Simulation summary

MoAl5 on diamond(111); r2SCAN; interface energy: 2.67 J/m²